Computed values

gallium interstitial near the heterointerface of an amorphous HfO2 film on amorphous InGaZn4O7 (4.0 Å into the amorphous InGaZn4O7 from interface 2, bonded to 5 O at charge +3) was studied in HISS (remark: one site in one model; shallow levels aren't counted; includes a wider rearrangement of the stack), where its charge state stable throughout the band gap of amorphous InGaZn4O7 equals 3 e.